Calculated properties

Crystal  Symmetry  Case  Functional  ΔEf [eV]
Zr₃InC  C2/m  neutral Zr monovacancy (V_Zr) (14-fold site), 30-atom simulation cell, with respect to the elemental phases  PBEsol  2.66
BaLaPt₈B₂  P6/mmm  neutral C interstitial defect (Cᵢ), 36-atom simulation cell, with respect to the elemental phases  SevenNet-0 (machine-learned potential)  2.31